r2SCAN ΔSCF on r2SCAN+rVV10 geometries predicts that a surface O atom (bonded to 2 H and Zn; donating 2 H bonds to O; 0.6 Å above the adsorbate-free surface's top heavy atom) beside intact adsorbed hexafluoroacetylacetone (enol) on hydroxylated wurtzite ZnO(0001), with 5.6 bridging OH per nm² (coverage 0.92 per nm²) (remark: its lab check passed, but had no case like this; the slab has an unscreened polarization field; a bond of the surface opens) has a ΔBE_final(O 1s) vs. substrate peak of 1.74 eV.